DFT results

PBE gives GaSc3N4 (P-43m) a softest optical mode frequency at q = 0 (negative if unstable) of 197.1 cm⁻¹. PBE gives ordered In₀.₅Ga₀.₅Sb₀.₅As₀.₅ (R3m) a N(E) within ~0.2 eV of EF of 0.116 states/eV per atom. PBEsol gives PbSn₂SSe₂ (P-3m1) (biaxial ε∥ = -2.4%, (11-20) plane) a softest optical mode frequency at q = 0 (negative if unstable) of 33.35 cm⁻¹. MACE-MPA-0 (machine-learned potential) gives NaCrSe₂ (R-3m) (-0.75% uniaxial strain parallel to [1-100]) an energy relative to the unstrained structure of 0.312 meV atom⁻¹ and a uniaxial stress σ (positive in tension) of -0.624 GPa. CHGNet 0.3.0 (machine-learned potential) gives barium zinc oxysulfide (BaZnOS) (Cmcm) ((100)-plane biaxial strain: +3.6%, cell clamped out of plane) an energy relative to the unstrained structure of 14.25 meV atom⁻¹ and an avg. in-plane stress (+ = tension) of 3.044 GPa. PW91 predicts that AuIn₂ (R3m) has a N(E) within ~0.2 eV of EF of 0.437 states/eV per atom and a mean Fermi speed of 10.59 10⁵ m/s. SevenNet-l3i5 (machine-learned potential) gives MnAu₂ (I4/mmm) an average volume per atom of 17.0 A^3/atom. WC gives InGaO₃ (R-3) an electron band mass of 0.18 m_e. PBE gives Sn3GeSi2N8 (Pm) (+1.6% biaxial strain in the (010) plane) an electron band mass of 0.21 m_e. PBEsol predicts that CaZnSeTe (R3m) (under an applied pressure of 6 GPa) has a cell parameter a of 3.974 Å, a cell parameter along the c axis of 19.56 Å, a density of 5.809 g/cm^3, an average nearest-neighbor distance ⟨dNN⟩ of 2.732 Å, a shortest center-to-vertex distance in the Zn coordination polyhedron of 2.689 Å and a first-shell Zn bond distance (max.) of 2.732 Å. MACE-MPA-0 (machine-learned potential) gives Fe₂PtPd₉ (P4/mmm) a Hill shear modulus of 71.04 GPa, an E_VRH of 187.7 GPa, an elastic stiffness coefficient c11 of 229.0 GPa, an elastic stiffness coefficient c12 of 148.9 GPa, an elastic stiffness coefficient c13 of 145.1 GPa and an elastic stiffness coefficient c33 of 234.0 GPa. PBE gives HfPt₅ (F-43m) (under an applied pressure of 10 GPa) an average volume per atom of 16.2 A^3/atom.